Computed values

Crystal; Symmetry; Theory; Remark; Result
PuWB4; Pbam; r2SCAN; -; density ρ 12.2 g/cm^3
Sc5Ni2Bi; I4/mcm; r2SCAN; -; Fermi-level density of states g(E_F) in the presence of SOC 1.04 per eV per atom
Fr2HF; I41/amd; r²SCAN+rVV10; -; "hole eff. mass (ab plane) 0.57 m₀; effective mass of holes in the c direction 18 m₀"
intermetallic FeCo3; Imma, No. 74; r2SCAN; -; "bare conduction-electron plasma energy E_p 7.35 eV; smallest principal Drude plasma energy ħω_p 6.91 eV; lowest plasmon energy 15.92 eV; plasmonic figure of merit −ε′/ε″ at 633 nm 0.04; solar absorptance of an opaque sample 33 %; fraction of daylight transmitted by a 10-nm-thick film 25 %"
intermetallic SrIn5Al; P4/mmm, No. 123; r2SCAN; -; "Sr 4d partial density of states at the Fermi level per eV per Sr atom 0.29; In 5s partial density of states at the Fermi level per eV per In atom 0.094; In 5p partial density of states at the Fermi level per eV per In atom 0.33; Al 3p partial density of states at the Fermi level per eV per Al atom 0.15"
intermetallic MoPd12Sn3; P4/mmm, No. 123; r2SCAN; -; "resistivity × MFP, worst axis 52.9 ×10⁻¹⁶ Ω m²; current spin polarization 28 %"
intermetallic PdAg4Au2; Cmmm, No. 65; r2SCAN; elastically unstable; density ρ 12.2 g/cm^3
intermetallic NbPt4Zn3; P4/mmm, No. 123; r2SCAN; -; bulk modulus K 206 GPa
intermetallic Y2RhAg; P4/mmm, No. 123; r2SCAN; metallic, and in good metals electrons carry most of the heat; "K/G 3.08; P-wave velocity V_P 4.14 km/s; shear wave velocity 1.97 km/s; mean sound velocity v_m 2.22 km/s; Debye temperature 236 K; minimum lattice thermal conductivity κ_min 0.57 W m⁻¹ K⁻¹"
Ta3Fe5B2 (tantalum iron boride); P4/mbm, No. 127; r2SCAN; -; calculated band gap including spin-orbit coupling 0.00 eV
intermetallic NiRhPd; Cm, No. 8; r2SCAN; -; "ħω_p 5.19 eV; square root of the mean-square Fermi velocity 3.64 ×10⁵ m/s; ρ_0 × λ 7.80 ×10⁻¹⁶ Ω m²; lowest plasma frequency ω_p 4.31 eV; maximum Drude plasma frequency 6.27 eV; ρλ product along the best axis 5.33 ×10⁻¹⁶ Ω m²"
Cd2AsCl2; P21/c, No. 14; r²SCAN+rVV10 shifted to the HSE06 gap; -; "calculated absorption onset energy minus bandgap 0.57 eV; absorption threshold for vertical transitions at α = 10 μm⁻¹ 3.23 eV; 589 nm absorption coefficient due to k-conserving transitions 0.058 per μm; theoretical maximum power conversion efficiency of a 0.5 μm thick solar cell from direct absorption 11.8 %"
intermetallic CaRh2Al9; P6/mmm, No. 191; r2SCAN; -; "ħω_p 3.65 eV; square root of the mean-square Fermi velocity 8.52 ×10⁵ m/s; ρ_0 × λ 32.8 ×10⁻¹⁶ Ω m²; lowest plasma frequency ω_p 3.36 eV; maximum Drude plasma frequency 4.19 eV; ρλ product along the best axis 26.7 ×10⁻¹⁶ Ω m²"
laitakarite (Bi4Se3); R-3m; r²SCAN+rVV10; -; "Bi 6s orbital occupancy per atom 1.9; centre of gravity of the occupied Bi 6s states with respect to the Fermi energy -10.83 eV; Bi 6p orbital occupancy per atom 2.7; Se 4p orbital occupancy per atom 4.5; centre of gravity of the occupied Se 4p states with respect to the Fermi energy -3.34 eV"
Rb2TlCl3; Immm; r²SCAN+rVV10; -; energy spacing of the two uppermost valence bands 1.12 eV
intermetallic V3Ni12Al; P-6m2, No. 187; r2SCAN; -; magnetic moment per atom 0.09 Bohr magnetons per atom